Calculated properties

Within DFT-r2SCAN, an O atom (bonded to 1 In, 2 Ga and 2 Zn; 3.16 Å from the defect) at interstitial H (charge -1; as a hydroxyl; nearest metals Ga at 2.6 Å, Zn at 2.6 Å, Zn at 2.8 Å, In at 2.9 Å and In at 3.1 Å) in am-InGaZnO₄ (remark: not checked against measurements; a learned potential made the glass; metals trap two of the electrons, and in HSE06 such forms are almost never as stable as charge +1; without the cell's charged background, about 0.2 eV higher per unit of positive charge; with the core hole its sign may differ) is found to have an initial-state contribution to the O 1s binding energy shift from the average over O atoms in the defect-free film of -0.12 eV and an initial-state ΔBE(O 1s) vs. the same atom without the defect of -0.03 eV.